NaHg2AlO4 (P2/c)
functional: r²SCAN, with faces that a learned potential relaxed and DFT didn't
E_form of a 5 nm particle from MLFF-relaxed slabs not re-relaxed in DFT: -1.470 eV per atom